SrZrPt₂Bi₂ (space group R3m, no. 160), (0001) biaxial strain, ε = +0.75% by DFT-PBE -> average volume per atom 27.0 Å3/atom
Zr3Ti5Si8 (space group Pmm2), at 6 GPa by DFT-PBE -> average volume per atom 15.4 Å3/atom